First-principles data

PBE gives KLaTe2 (Fd-3m) a formation enthalpy of -1.49 eV atom⁻¹.
HSEsol gives Na2BaSbH (P4/mbm) a calculated band gap of 0.36 eV.
r²SCANh gives BeTiN2 (P2_1/c) a calculated minimum direct band gap of 2.98 eV and a theoretical density of 3.82 g/cc.
r2SCAN gives CaY2Be3Si3 (P-62m) a formation enthalpy of -0.59 eV atom⁻¹.
r2SCAN gives MnTi3N3 (P4/mmm) an average volume per atom of 10.2 A^3/atom.
r2SCAN gives NaRhPb4 (I4/mcm) a theoretical density of 9.77 g/cc, a ΔE vs. competing phases of -5 meV per atom, a cohesion energy of 3.13 eV atom⁻¹ and a DOS at the Fermi level of 0.31 per eV per atom.
r²SCAN+rVV10 gives SbAsTe2I2 (C2/m) an average volume per atom of 33.8 A^3/atom.
r2SCAN predicts that Tl2NpF6 (Cmcm) has an average volume per atom of 17.4 A^3/atom.
r2SCAN predicts that Cu5Ni2O7 (P-1) has a maximum atomic magnetic moment μ_max of 1.55 μ_B, a magnetic polarization J of 0.00 T and an energy gain of the FM state over the most stable alternative spin configuration of -38 meV per magnetic atom.
r2SCAN predicts that CaCdB2O5 (P-1) has a theoretical density of 3.94 g/cc and a cohesion energy of 5.87 eV atom⁻¹.
r²SCANh gives NaYPb (F-43m) a total magnetic moment per atom of 0.00 μB per atom.
r²SCAN+U predicts that SrNdFeO4 (Cmcm) (remark: 4f moments left out) has a total magnetic moment per atom of 0.00 μB per atom.
PBE predicts that Zr4Ti3W5 (Amm2) has an average volume per atom of 18.7 A^3/atom.
r²SCAN+rVV10 gives Ag3AsSe3 (R3c) a total magnetic moment per atom of 0.00 μB per atom.
r²SCAN+rVV10 gives LiAlGeSe4 (I-4) a formation enthalpy of -0.83 eV atom⁻¹.
PBE gives Ba3ScS4Cl (I4/mcm) a theoretical density of 3.99 g/cc, a ΔE vs. competing phases of 34 meV per atom and a cohesion energy of 4.75 eV atom⁻¹.
LDA predicts that Be3Al2Si5C8 (R3m) has an average volume per atom of 9.4 A^3/atom.
r²SCAN+rVV10 predicts that Ra3BaGe2 (P2_1/m) has a total magnetic moment per atom of 0.00 μB per atom.
r²SCAN+U predicts that CsBaCrF6 (P3m1) has a theoretical density of 5.14 g/cc and a ΔE vs. competing phases of 22 meV per atom.
PBE predicts that lead(II) selenite (P2_1/c) has a formation enthalpy of -1.03 eV atom⁻¹. Experiment gives PbSeO3 (P21/m) a formation enthalpy of -532.08 kJ/mol (single crystal, 298 K, solution calorimetry).
PBE predicts that Y2Ir5B2 (R-3m) has a theoretical density of 14.11 g/cc, a ΔE vs. competing phases of -20 meV per atom, a cohesion energy of 7.14 eV atom⁻¹ and a DOS at the Fermi level of 0.38 per eV per atom.
r²SCAN+U predicts that CuFe3Ti4O12 (Im-3) has an average volume per atom of 10.3 A^3/atom.
r2SCAN predicts that Mn4Si (C2/m) has a total magnetic moment per atom of 0.00 μB per atom.
r2SCAN predicts that LiC2O4(BF4) (Cm) has a formation enthalpy of -2.25 eV atom⁻¹.